First-principles data

Zr2Ge (space group I4/mmm) by r²SCAN → unscreened free-electron (Drude) plasma energy 4.22 eV, lowest principal unscreened plasma frequency 3.36 eV, lowest-energy plasmon 16.96 eV, −ε′/ε″ (633 nm) 0.00, solar absorptance αs (opaque) 43 %, VLT (10 nm film) 24 %
C30H28N6NiO4S2 (space group P-1) by r²SCAN+rVV10 → electron effective mass m* 6.00 m_e
barium zirconium sulfide (space group P63/mmc) by r²SCAN+rVV10 → ab-plane effective electron mass 0.17 m_e, electron effective mass along [001] 0.26 m_e
Pd2Zr6O (space group P21/c) by r²SCAN → zirconium 4d occupation number per atom 2.9, Zr 4d-band center vs. EF (occupied states) -1.74 eV, palladium 4d occupation number per atom 9.1, Pd 4d-band center vs. EF (occupied states) -4.22 eV, oxygen 2p occupation number per atom 4.9, O 2p-band center vs. EF (occupied states) -6.78 eV
LaMgIn5 (space group P4/mmm) by r²SCAN → theoretical band gap 0.00 eV
Bi2LaF11 (space group Ibam) by r²SCAN → Bader partial charge averaged over La sites 2.45 e, Bader partial charge averaged over Bi sites 2.65 e, Bader partial charge averaged over F sites -0.70 e
CoO2 (space group Pnnm) by r²SCAN+U → mean Bader basin volume V_Bader of Co 6.7 Å³, mean Bader basin volume V_Bader of O 9.2 Å³
Ac(CN2)Br (space group P21/m) by HSE06 → theoretical band gap 4.94 eV